Simulation summary

Within r2SCAN meta-GGA, As on O's site in alpha-quartz SiO2 in P3221 (charge +1) (remark: the ground state's spin is unsure) is found to have an atoms-in-molecules (AIM) charge of one oxygen atom 3.2 Å from the defect's center of -1.60 e, an average net Bader charge of 2 oxygen atoms at a distance of 3.3 Å from the defect centre of -1.60 e, an atoms-in-molecules (AIM) charge of one oxygen atom 3.5 Å from the defect's center of -1.61 e, an atoms-in-molecules (AIM) charge of one silicon atom 3.5 Å from the defect's center of 3.23 e and an atoms-in-molecules (AIM) charge of one silicon atom 4.0 Å from the defect's center of 3.23 e.